At the GGA-PBEsol level, MgO4S (I-4, no. 82) shows a density of 1.922 g/cm³, a mean distance to the nearest neighbour of 1.553 Å, a lattice constant a of 5.221 Å, a lattice constant c of 7.630 Å and a mean distance from the Mg site to its 4 nearest neighbours of 1.933 Å. Experimentally, MgO4S (orthorhombic) has a density of 2.93 g/cm³ (observed density).